Calculated properties

We ran r2SCAN meta-GGA on CeCdAsO (#129) and found that its electron effective mass is 1.50 m_0.
When PbVWO6 (#5) is calculated with r2SCAN+U, the electron effective mass is 5.00 m_0.